Simulation summary

Crystal, Case, Theory, Remark, Result
"aminated monoclinic HfO2(001), with 3.8 bridging NH2 and 3.8 bridging OH per nm²", "MoO2Cl2 adsorbed on a full inhibitor layer of aniline (bound by aniline + NH2* → C6H6N* + NH3; 3.8 per nm²), less one molecule per cell,, 1.06 nm² cell", optB88-vdW//r2SCAN+rVV10, not checked against measurements; the slab has a lower form, "molecular adsorption energy, E(surface + molecule) − E(surface) − E(molecule) -1.39 eV"
clean TiN(100), "reaction Ru(EtCp)2 → C14H17Ru* + H* (by C-H scission, on the surface's metal atoms; Ru(EtCp)2 = bis(ethylcyclopentadienyl)ruthenium) at a full inhibitor layer of 1-octanethiol (bound by OctSH → C8H17S* + ½ H2; 5.6 per nm²), simulation cell cross-section 1.78 nm²", rev-vdW-DF2//r2SCAN+rVV10, "not checked against measurements; from a constrained structure, not a true saddle; its electronic state is in doubt", Ea from the adsorbed state 7.32 eV
clean (0001) facet of Ru, "reaction Hf(NMe2)4 → C8H23HfN4* + H* (by C-H scission; Hf(NMe2)4 = tetrakis(dimethylamido)hafnium) at a full inhibitor layer of 1,3-diisopropylimidazol-2-ylidene (bound by IiPr → C9H15N2* + ½ H2; 1.9 per nm²), cell footprint 1.57 nm², gas pressure set to 10 Pa", transition-state theory on rev-vdW-DF2//r2SCAN+rVV10, "not checked against measurements; a product has no bond to the surface, and might desorb; assumes that the H is carried off; with estimated vibrations", "log10 of net reaction events per site per second at 150 °C, disregarding competing reactions -14.7; log10 of net reaction events per site per second at 250 °C, disregarding competing reactions -13.2; log10 of net reaction events per site per second at 350 °C, disregarding competing reactions -12.1"
"Ge(100)-(2×1), with one H on each dimer atom", "reaction Ge-H* + MoCl5 → Ge-Cl* + MoHCl4, 1.28 nm² cell, gas at 10 Pa", transition-state theory on HSE06-D3(BJ)//r2SCAN+rVV10, r2SCAN+rVV10 missed its lab check on sticking probabilities; a lower path may exist; an electron probably moves on adsorption; its electronic state is in doubt; with estimated vibrations, base-10 logarithm of the unimolecular rate constant from the adsorbed state in s⁻¹ at 250 °C 7.3
bare Cu(111), "reaction C8H20NSi* + H2 → SiMe2(nBu)(NMe2) + H* at a full inhibitor layer of butyl(dimethylamino)dimethylsilane (bound by SiMe2(nBu)(NMe2) → SiC8H20N* + ½ H2; 1.3 per nm²), 1.48 nm² cell, gas at 10 Pa", transition-state theory on rev-vdW-DF2//r2SCAN+rVV10, r2SCAN+rVV10 missed its lab check on layers' densities and losses, "log10 of net reaction events per site per second at 150 °C, disregarding competing reactions -5.2; log10 of net reaction events per site per second at 250 °C, disregarding competing reactions -3.7; log10 of net reaction events per site per second at 350 °C, disregarding competing reactions -2.7; log10 of net reaction events per site per second at 450 °C, disregarding competing reactions -2.0"
"amorphous Si3N4 with 4.3 NH2 and 4.3 NH per nm², carrying the product of CoCp(CO)2 → Co(C5H5)(CO)* + CO", "reaction Co(C5H5)(CO)* + H2 → CoH(CO)* + CpH, simulation cell cross-section 1.16 nm²", r2SCAN+rVV10, not checked against measurements; its edge-sharing tetrahedra may be unusually reactive; one patch of a glass that a learned potential made; the precursor's own reaction is doubtful; the reference surface relaxed to a lower form; the slab has a lower form, "E(adsorbed products) − E(separated reactants) 1.02 eV; ΔE, separated reactants → separated products 1.60 eV; energy of the separated products relative to the separated reactants, with surface annealing 1.30 eV; by-product desorption energy 0.58 eV"
clean (110) facet of W, "reaction Hf(MeCp)2Me2 → C14H19Hf* + H* (by C-H scission; Hf(MeCp)2Me2 = dimethylbis(methylcyclopentadienyl)hafnium) at a full inhibitor layer of butanethiol (bound by BuSH → C4H9S* + ½ H2; 6.1 per nm²), less one molecule per cell,, simulation cell cross-section 1.48 nm²", r2SCAN+rVV10, not checked against measurements; the reference layer relaxed to a lower form, "TS energy relative to separated reactants 1.72 eV; Ea from the adsorbed state 2.38 eV; ΔETS = ETS(with inhibitor) − ETS(without inhibitor), best site on each surface 4.32 eV"
clean NiAl(110), "MoF6 adsorbed, simulation cell cross-section 0.92 nm²", transition-state theory on optB88-vdW//r2SCAN+rVV10, not checked against measurements; the adsorbed molecule has a nearly broken bond, Arrhenius desorption activation energy of the intact molecule at 250 °C 2.76 eV; log10 of the first-order rate constant for molecular desorption in s⁻¹ at 150 °C -15.8; log10 of the first-order rate constant for molecular desorption in s⁻¹ at 250 °C -9.5; log10 of the first-order rate constant for molecular desorption in s⁻¹ at 350 °C -5.3; log10 of the first-order rate constant for molecular desorption in s⁻¹ at 450 °C -2.2
amorphous SiO₂ surface with an OH density of 4.1 nm⁻², "triisobutylaluminium adsorbed on a full inhibitor layer of (dimethylamino)trimethylsilane (bound by SiMe3(NMe2) + H* → SiC3H9* + C2H7N; 2.8 per nm²), less one molecule per cell,, simulation cell cross-section 1.45 nm²", transition-state theory on ωB97M-V//r2SCAN+rVV10, not checked against measurements; one patch of a glass that a learned potential made; the slab has a lower form; with estimated vibrations, Arrhenius desorption activation energy of the intact molecule at 250 °C 1.17 eV; log10 of the first-order rate constant for molecular desorption in s⁻¹ at 150 °C 6.9; log10 of the first-order rate constant for molecular desorption in s⁻¹ at 250 °C 9.6; log10 of the first-order rate constant for molecular desorption in s⁻¹ at 350 °C 11.4
clean (0001) facet of Co, "reaction [C4H7O]* + MoCl5 → Cl* + [C4H7O]MoCl4* at a full inhibitor layer of butanal (bound by butanal → C4H7O* + ½ H2; 6.1 per nm²), less one molecule per cell,, cell footprint 1.47 nm², gas pressure set to 10 Pa", transition-state theory on rev-vdW-DF2//r2SCAN+rVV10, "not checked against measurements; from a constrained structure, not a true saddle; the adsorbed precursor is ionized, so this holds only at about one per cell; the product can fall back, so it assumes a further step that takes 1 s; the reference layer relaxed to a lower form; the top may be a constrained point on the way into the layer; with estimated vibrations", "log10 of net reaction events per site per second at 250 °C, disregarding competing reactions -5.6; log10 of net reaction events per site per second at 400 °C, disregarding competing reactions -7.5; log10 of net reaction events per site per second at 550 °C, disregarding competing reactions -8.7"
clean (111) facet of Pt, "reaction Ru(dmpd)2 → Ru(dmpd)* + dmpd* (Ru(dmpd)2 = bis(2,4-dimethylpentadienyl)ruthenium), simulation cell cross-section 1.07 nm²", optB88-vdW//r2SCAN+rVV10, r2SCAN+rVV10 missed its lab check on barriers; a higher saddle may lie on the way; an unconfirmed saddle; its electronic state is in doubt; the adsorbed molecule has a nearly broken bond, Ea from the adsorbed state 1.52 eV
a-WO₃ with 4.1 OH/nm² (W native oxide model), "reaction O-H* + MoO2Cl2 → O-MoO2Cl* + HCl at a full inhibitor layer of trimethoxy(propyl)silane (bound by Si(nPr)(OMe)3 + H* → SiC5H13O2* + CH4O; 2.0 per nm²), cell footprint 1.46 nm², gas pressure set to 10 Pa", transition-state theory on HSE06-D3(BJ)//r2SCAN+rVV10, "not checked against measurements; a product has no bond to the surface, and might desorb; a surface atom is drawn up, over an unknown barrier; from a constrained structure, not a true saddle; one patch of a glass that a learned potential made; the separated products may be too high; with estimated vibrations", "log10 of net reaction events per site per second at 250 °C, disregarding competing reactions -3.5; log10 of net reaction events per site per second at 400 °C, disregarding competing reactions -2.9; log10 of net reaction events per site per second at 550 °C, disregarding competing reactions -2.5"
"NiSi(010) without adsorbates, in the Pnma convention that takes b as the shortest axis", "reaction Hf(NMe2)4 → Hf(NMe2)3* + NMe2* (Hf(NMe2)4 = tetrakis(dimethylamido)hafnium) at a full inhibitor layer of butanethiol (bound by BuSH → C4H9S* + H*; 4.4 per nm²), cell footprint 1.13 nm², gas pressure set to 10 Pa", transition-state theory on optB88-vdW//r2SCAN+rVV10, "not checked against measurements; crowded by its periodic images; from a constrained structure, not a true saddle; the final products' energy is unknown; the slab has a lower form; with estimated vibrations", "log10 of net reaction events per site per second at 150 °C, disregarding competing reactions -50.0; log10 of net reaction events per site per second at 250 °C, disregarding competing reactions -41.8; log10 of net reaction events per site per second at 350 °C, disregarding competing reactions -36.2"
non-crystalline Al₂O₃ with an areal fluorine density of 7.2 atoms nm⁻², "reaction F* + HfCl4 → Cl* + HfFCl3, cell footprint 1.11 nm², gas pressure set to 10 Pa", transition-state theory on rev-vdW-DF2//r2SCAN+rVV10, "this method missed its lab check on sticking probabilities; a higher saddle may lie on the way; a lower path may exist; includes a rearrangement of the surface; one patch of a glass that a learned potential made; other bonds change too; the product can fall back, so it assumes a further step that takes 1 s; the saddle may be that of another motion; the slab has a lower form", "log10 of net reaction events per site per second at 150 °C, disregarding competing reactions 3.9; log10 of net reaction events per site per second at 250 °C, disregarding competing reactions 3.4; log10 of net reaction events per site per second at 350 °C, disregarding competing reactions 2.8; log10 of net reaction events per site per second at 450 °C, disregarding competing reactions 2.4"
wurtzite CoO(0001) with 5.7 bridging OH per nm² (a model of native cobalt oxide), "HfCl4 adsorbed on a full inhibitor layer of (dimethylamino)trimethylsilane (bound by SiMe3(NMe2) + H* → SiC3H9* + C2H7N; 2.8 per nm²), less one molecule per cell,, cell footprint 1.40 nm², gas pressure set to 10 Pa", transition-state theory on HSE06-D3(BJ)//r2SCAN+rVV10, not checked against measurements; with estimated vibrations, "log10 θ_mol,eq (fractional, non-reactive) at 250 °C 0.0"
"amorphous MoO3 with 4.1 OH per nm² (a model of molybdenum's native oxide), carrying the product of Mo(cht)(CO)3 → Mo(cht)(CO)2* + CO", "reaction Mo(cht)(CO)2* + H2 → Mo(cht)(CO)(H2)* + CO, 1.46 nm² cell", optB88-vdW//r2SCAN+rVV10, not checked against measurements; one patch of a glass that a learned potential made; the precursor's own reaction is doubtful, "ΔE, separated reactants → separated products 1.06 eV"
H-terminated Si(110) (one H per top-layer Si atom), "reaction Si-H* + Hf(MeCp)2Me(OMe) → Si-Hf(MeCp)2Me* + MeOH (Hf(MeCp)2Me(OMe) = methoxo(methyl)bis(methylcyclopentadienyl)hafnium), simulation cell cross-section 1.25 nm²", HSE06-D3(BJ)//r2SCAN+rVV10, not checked against measurements, "E(adsorbed products) − E(separated reactants) 0.96 eV; ΔE, separated reactants → separated products 1.35 eV; energy of the separated products relative to the separated reactants, with surface annealing 0.94 eV; by-product desorption energy 0.39 eV"